DFT results

Q: What does DFT-HSE06 give for Mg replacing Cu (MgCu) in CdCu2GeS3Te in Cm, monoclinic?
A: The charge-state transition level (0/+1) referenced to the VBM is 1.19 eV and the charge-state transition level (0/+1) under the CBM is 0.01 eV.

Task: estimate the DFT-r2SCAN result for the (001) monoclinic silicon diphosphate surface in P21/c, monoclinic (top layer O, then O).
Answer: shift of the outer O atoms toward the vacuum, relative to the slab midplane 0.16 Å

Q: What does DFT-HSE06 give for the (001) Bi3SbTe6 surface in P21/m, monoclinic (top layer Te, then Bi and Te, from the bulk band edges)?
A: The electron affinity is 4.10 eV.

Task: estimate the r2SCAN with HSE06 band edges result for O vacancy in CaAs2O6 in P-31m (remark: further charges may be stable).
Answer: luminescence band width at 300 K for capture of a hole by the defect with charge 0 0.76 eV

Q: What does DFT-r2SCAN give for the (010) BeO3Zn2 surface in Imm2, orthorhombic (top layer Zn, then O)?
A: The E_surf is 1.41 J/m².

Q: What does DFT-r2SCAN give for the (10-10) BaGaGe surface in P63/mmc, hexagonal (top layer a half-occupied layer of Ba, then GaGe)?
A: The work function Φ is 2.54 eV.

Task: estimate the DD-RSH-CAM result for Zr replacing Lu (ZrLu) in Ba3Lu4O9 in R3, rhombohedral (3a site at (0, 0, 0.3)) (remark: further charges may be stable).
Answer: luminescence band width at 300 K for capture of a hole by the defect with charge 0 0.55 eV

Task: estimate the DFT-r2SCAN result for the (20-1) Mg3Nb2O8 surface in C2/m, monoclinic (top layer O, then Nb, from the bulk band edges).
Answer: electron affinity 4.28 eV

Task: estimate the r2SCAN+rVV10 on a learned potential's paths result for Te vacancy (V_Te) diffusion in SnTe (stannous telluride) in Pnma, orthorhombic (ion charge: -2, path: the easiest that leads in all three directions).
Answer: 3D migration barrier 1.03 eV

Task: estimate the r2SCAN with HSE06 band edges result for Ni replacing Hg (NiHg) in BeHgS2 in I-42d, tetragonal (remark: further charges may be stable).
Answer: zero-phonon line for hole capture in charge state -1 1.92 eV, structural relaxation energy after a defect of charge -1 captures a hole 0.34 eV, average phonon energy for hole capture in charge state -1 40 meV, lower bound on the electron–phonon coupling strength (Huang–Rhys S) for hole capture at defect charge -1 8.5, classical barrier height Eb for nonradiative h⁺ capture at q = -1 1.82 eV and peak emission energy Eem for hole capture at charge -1 (if radiative) 1.57 eV

Q: What does DFT-r2SCAN give for the (010) Ga2LaNi surface in Cmmm, orthorhombic (top layer Ga, then La)?
A: The isotropic surface stress f (tensile positive) is 1.0 N/m.

Task: estimate the r2SCAN+rVV10 result for the (100) rock salt manganese monotelluride surface (top layer MnTe, then MnTe).
Answer: magnetic moment within the atomic spheres of the uppermost Mn atoms 4.36 μ_B